the surface reaction Mo(OH)Cl3(ads) + H(ads) → MoCl3(ads) + H2O(ads) on Mo(110) was studied in RPBE//rev-vdW-DF2 (remark: only an estimate, as no saddle converged; further bonds break past the saddle), where its activation barrier from the separately adsorbed reactants equals 1.92 eV.
Within RPBE//rev-vdW-DF2, the surface reaction BH3(ads) + F(ads) → BH2(ads) + HF(ads) on Ru(0001) is found to have an activation barrier from the separately adsorbed reactants of 1.05 eV.